At the PET-OMAD-S (machine-learned potential) level, the (0 1 0) face of Y2CuGe6 (space group Amm2) (6.0-Å-thick slab) shows a surface energy of 1.0 J/m². According to LDA, the (0 1 0) face of Ta5Ru (space group Cmmm) (6.8-Å-thick slab) (remark: doubtful: it includes the strain energy of another functional's geometry) has a surface energy of 3.3 J/m². At the HISS+SOC level, the (0 0 1) face of ordered Cs0.2Rb0.8Br (space group I4/mmm) (17.3-Å-thick slab) (remark: doubtful: it includes the strain energy of another functional's geometry) shows a surface energy of 0.1 J/m². According to PET-OMat-S (machine-learned potential), the (1 0 0) face of CsTl4I5 (space group Immm) (9.9-Å-thick slab) has a surface energy of 0.1 J/m².